Calculated properties

[collision-limit rate theory on PW6B95-D3(BJ)//ωB97X-D3(BJ)] vapor-phase ligand metathesis of MoH3Cl with AlH3 giving MoH4 and AlH2Cl (remark: not checked against measurements; no saddle was found, and the real rate may be far lower; the pair may be trapped as a complex): upper-bound log₁₀[k∞(100 °C)/(cm³ molec⁻¹ s⁻¹)] = -9.6, upper-bound log₁₀[k∞(200 °C)/(cm³ molec⁻¹ s⁻¹)] = -9.6, upper-bound log₁₀[k∞(300 °C)/(cm³ molec⁻¹ s⁻¹)] = -9.6, upper-bound log₁₀[k∞(400 °C)/(cm³ molec⁻¹ s⁻¹)] = -9.6
[r²SCAN on HSE06 geometries] sapphire (Al2O3), Ge_Al-Ca_Al pair, charge +1, spin 1/2, about C1 symmetry, nucleus: Al with 6 O at 1.80 to 2.01 Å, 1.99 Å from the atom with the most spin: local spin population from Voronoi analysis = -0.006 electrons
[DD-r²SCAN] monoclinic Ga1 In1 O4 Zn1 [#10], Va_Ga-Zn_Ga pair, with its cations ordered, net spin 4 μB at charge +2 and 3 μB at charge +1 (remark: the same atoms are lower as another defect): offset ΔQ of the potential energy curve minima for charge states +2 and +1 = 4.42 amu^½ Å, maximum displacement of any atom between the q = +2 and q = +1 geometries = 0.28 Å
[r²SCAN+rVV10//rev-vdW-DF2] elementary step W(CH3)6* + H* → W(CH3)5* + CH4* on W(110) (remark: this method puts whole depositions too far uphill): ΔrE for separately adsorbed species = -3.56 eV
[HSE06-D3(BJ)//r²SCAN+rVV10] clean Si0.5Ge0.5(100)-p(2×2) with buckled dimers, etch step (*Ge)2(*SiF)GeF → the surface without it + GeF2(g) (GeF2 leaving, with its neighbour's F; once the site has reacted with 1 F2), 1.22 nm² cell (remark: r2SCAN+rVV10 missed its lab check on desorption; for the first to leave a perfect terrace; one random arrangement of the alloy; other bonds change too): reaction energy (products separated) = 4.88 eV, desorption energy E_des of the volatile product = 1.09 eV
[r²SCAN on HSE06 geometries] HfSiO4 [I41/amd], Al on Si's site next to Al on Si's site, charge -1, spin 1/2, about Cs symmetry, nucleus: Al with 4 O at 1.72 to 1.73 Å, part of the defect, 3.29 Å from the atom with the most spin (remark: this charge is never the stable one): aluminum-27 nuclear quadrupole coupling eQV_zz/h = -9.24 MHz, local spin population from Voronoi analysis = -0.002 electrons
[HSE06] wurtzite AlN [P63mc], Ir on Al's site, charge -2, spin 1, about C3v symmetry, nucleus: Al with 4 N at 1.87 to 1.90 Å, 5.16 Å from the atom with the most spin, mean of 6 alike (remark: the isotropic part lacks core polarization): smallest-magnitude principal component of A(²⁷Al) = 1.05 MHz, principal ²⁷Al hyperfine coupling of second-largest magnitude = 1.10 MHz, principal ²⁷Al hyperfine coupling of largest magnitude = 1.78 MHz
[rev-vdW-DF2] α-cristobalite SiO2(101) at a coverage of 4.9 NH2 nm⁻², band of the N-H stretch of weakly hydrogen-bonded NH2 bonded to Hf and Si (the higher in wavenumber of 2 such; one mode per cell) at the reacting site after the step N-H* + Hf(NEtMe)4 → N-Hf(NEtMe)3* + HNEtMe, 1.6 nm² cell (remark: such values missed their lab check in r2SCAN+rVV10; one of several forms of this termination; the product may have lower forms): harmonic vibrational wavenumber ν̃ = 3343 cm^-1